Calculated properties

Task: estimate the r2SCAN result for an O atom (bonded to 2 In and 2 Zn; 3.74 Å from the defect) at interstitial H (charge -1; as a hydroxyl; nearest metals Zn at 2.4 Å, Ga at 2.5 Å, Ga at 2.5 Å, Ga at 2.6 Å and Zn at 3.3 Å) in amorphous phase of In-Ga-Zn-O with 2:1:3 cation stoichiometry (remark: not checked against measurements; a learned potential made the glass; metals trap two of the electrons, and in HSE06 such forms are almost never as stable as charge +1; includes a lasting rearrangement of the glass; without the cell's charged background, about 0.2 eV higher per unit of positive charge; with the core hole its sign may differ).
Answer: initial-state O 1s binding-energy shift (relative to its element's mean in the defect-free film) 0.07 eV and initial-state O 1s binding-energy shift (relative to the same atom without the defect) 0.09 eV

Q: What does r2SCAN give for CdTe (space group F-43m) doped with 2.3×10²⁰ cm⁻³ N occupying 1.56% of the Te sublattice (r2SCAN+rVV10-optimized lattice of the undoped material, ordered uncharged dopants) (remark: not checked against measurements)?
A: The mean linear lattice strain if the cell were freed is -0.402 %, the linear lattice strain per dopant density is -17.78 Å³ and the calculated change in the band gap from the dopants' lattice strain alone is 0.039 eV.

Q: What does rev-vdW-DF2//r²SCAN+rVV10 give for the reaction I* + H* → HI(g) (recombinative desorption) at facing atoms of two dimer rows (Si-I and Ge-H) on otherwise clean Si(001)-2×1 (2.36 nm² cell) (remark: not checked against measurements; a state with two lone dangling bonds may have a lower, spin-polarized form)?
A: The reaction energy (to the separated products) is 1.88 eV.

Task: estimate the PBEsol result for polar orthorhombic (Pca21) Hf0.5Zr0.5O2 with Sr on 3.12% of the cation sites and compensating vacancies on 1.56% of the O sites ((001) film at +2% biaxial strain, one quasi-random Zr16Hf15SrO63 cell, uniform polarization reversal through the tetragonal structure) (remark: not checked against measurements; the tetragonal structure is no minimum here, so the path may pass by others).
Answer: energy of the reversed state relative to the start, with the dopants left in place 19.8 meV per formula unit and spontaneous polarization (half the charge switched along c) 42.3 μC/cm²

Task: estimate the HISS result for interstitial hydrogen close to the interface of a-HfO₂ on 1L WS₂ (0.4 Å into the monolayer WS2 from interface 2, bonded to 1 O at charge +1, bonded to 1 Hf at charge -1, Fermi level at the VBM of monolayer WS2, against H2 molecules) (remark: one site in one model; not checked against measurements).
Answer: formation energy (charge 0) 1.94 eV and formation energy (charge -1) 3.46 eV

Task: estimate the LAK on r²SCAN geometries result for an O atom (bonded to 3 Ga; 2.72 Å from the defect) at interstitial H (charge -1; as H on metal; nearest metals Ga at 1.5 Å, Ga at 2.2 Å, Ga at 2.6 Å, Ga at 3.2 Å and Ga at 3.3 Å) in amorphous oxide of In and Ga in the atomic ratio 1:5 (remark: such values missed their lab check; a learned potential made the glass; usually not the lowest form at this charge).
Answer: quadrupole coupling C_Q of ¹⁷O 4.49 MHz

Task: estimate the harmonic transition-state theory on r²SCAN+rVV10//rev-vdW-DF2 result for the reaction Si₂H₆* + Br* → SiH₃SiH₂* + HBr* on Si-terminated Mo₃Si(110) precovered with 7.4 Br per nm² (surface cell area 1.35 nm²) (remark: the same calculation in rev-vdW-DF2 missed its lab check on clean surfaces' barriers; the layer rearranges into a higher form than its reference, and a lower one may exist; the barrier may be too low, as DFT didn't follow the whole path).
Answer: log10 of the forward rate constant in s⁻¹ (200 °C, per site at unit coverages) -3.7, log10 of the forward rate constant in s⁻¹ (300 °C, per site at unit coverages) -1.1 and log10 of the forward rate constant in s⁻¹ (400 °C, per site at unit coverages) 0.7

Task: estimate the PBEsol on HSE06 geometries result for N on C's site next to S on C's site in 4H-SiC (space group P63mc) (4H polytype, charge 0, spin 1/2, on the hexagonal site of C and the quasi-cubic site of C, about Cs symmetry, nucleus: S with 4 Si at 2.15 to 2.46 Å, part of the defect, 2.33 Å from the atom with the most spin) (remark: probably depends on the cell's size).
Answer: quadrupole coupling eQVzz/h of ³³S 7.06 MHz and net spin on the atom (in its Voronoi cell) 0.017 electrons